Al1 Ga5 P6 (Pmm2)
functional: PBEsol
ε(0): 12.3

Pb2SSe (C2/m)
functional: LDA
formation energy per atom: -0.56 eV per atom

Cd4S3Te (Cm), -1.5% uniaxial strain along [100]
functional: r²SCAN
lowest optical-branch frequency at the BZ center (negative for an imaginary mode): 30.66 cm-1

SrCaMo2O8 (I-4)
functional: r²SCAN+D3(BJ)-ATM
ε(0): 10.3

Pb3 S3 Te1 Zn1 (R3m)
functional: PBEsol
formation energy per atom: -0.42 eV per atom

C6 Si3 Ta2 Ti1 (P3m1)
functional: PBEsol+DMFT
highest long-lived on-site d-electron moment in the paramagnetic (PM) phase: 0.098 μ_B
largest instantaneous d-shell magnetic moment: 1.465 μ_B
mass enhancement m*/m: 1.022

WPt2 (Immm)
functional: LAK
V/N: 15.5 A^3/atom

Sc2SbS (R3m)
functional: PET-MAD-S 1.6 (machine-learned potential)
formation energy per atom: -1.43 eV per atom